Crystal; System; Method; Remark; Result
bixbyite indium sesquioxide; N_i, charge +2, spin 1/2, about C1 symmetry, nucleus: In with 5 O at 2.11 to 2.16 Å, 3.28 Å from the atom with the most spin; PBEsol on HSE06 geometries; the isotropic part lacks core polarization; "isotropic part of the ¹¹⁵In hyperfine interaction 96.7 MHz; axial component of the ¹¹⁵In hyperfine tensor, (A∥ − a_iso)/2 3.71 MHz"
oxygen-vacancy–fluorine complex near the interface of an amorphous ZrO2 film on amorphous SiO2; in the amorphous ZrO2, 1.2 Å away from interface 1; HSE06; "one site in one model; includes a wider rearrangement of the stack; its depth differs with its charge; not checked against measurements"; "binding energy of F relative to a free F atom (positive if bound), charge state +1 before and after binding 7.05 eV; binding energy of F relative to a free F atom (positive if bound), Fermi level at the CBM of amorphous ZrO2 5.73 eV"
bare anatase TiO2(101); reaction Ti* + 2 GaCl3(g) → [2 Ga in Ti's place, with 2 Cl adsorbed]* + TiCl4(g) at a top Ti atom (originally bonded to 5 O), 1.55 nm² cell; HSE06-D3(BJ)//r2SCAN+rVV10; not checked against measurements; ΔE of the conversion reaction -1.16 eV
Ir interstitial in a-SiOCN with 11% H; q = +1, midgap Fermi level, mean over the most stable site in each supercell; PBEsol on r2SCAN geometries; "not checked against measurements; the glass is a bond-switching model"; "heat of solution relative to bulk Ir 3.94 eV; solution energy with a gas-phase Ir atom as reference -4.43 eV"
Cl2 adsorbed on bare monoclinic HfO2(001); coverage 0.95 per nm², reacted: split into Cl (on Hf) and Cl (on O), 1 Cl-Cl bond opened; rev-vdW-DF2//r2SCAN+rVV10; "not checked against measurements; the surface is metastable, as it has a lower form; other products may be lower"; adsorption energy with surface reaction, referenced to the gas-phase molecule (exothermic negative) -1.92 eV
amorphous InGaZnO_x (In/Ga/Zn molar ratio 1/3/6); "Zn atom (bonded to 4 O; 1.99 Å from the defect) at an O vacancy (charge 0; the missing O was bonded to 1 Ga and 3 Zn; nearest metals Zn at 1.5 Å, Ga at 1.6 Å, Zn at 2.0 Å, Zn at 2.7 Å and Zn at 3.5 Å)"; HSE06 on r2SCAN geometries; "such values missed their lab check; a learned potential made the glass"; ⁶⁷Zn quadrupole coupling constant (C_Q) -11.2 MHz
zinc-blende ZnS; Ag_Zn, spin-polarized, total moment 1 μB at charge state 0 and 0 μB at charge state -1; HSE06; such values missed their lab check; "energy released on relaxing charge state 0 from the equilibrium geometry of charge state -1 to its own 0.22 eV; Huang–Rhys factor for lattice relaxation after the charge-state change -1 → 0, evaluated in charge state 0 10; 1D effective phonon energy ħΩ, charge 0, 0/-1 CCD 17 meV; energy released on relaxing charge state -1 from the equilibrium geometry of charge state 0 to its own 0.25 eV; Huang–Rhys factor for lattice relaxation after the charge-state change 0 → -1, evaluated in charge state -1 11; 1D effective phonon energy ħΩ, charge -1, 0/-1 CCD 18 meV"
inward diffusion of F at the Co/Si-terminated CoSi2(110) surface; 1.2 F atoms/nm², from its most stable site on the surface to that up to 2.15 Å deep; BEEF-vdW on rescaled rev-vdW-DF2 geometries; not checked against measurements; overall activation barrier E_a (not ZPE-corrected) 4.34 eV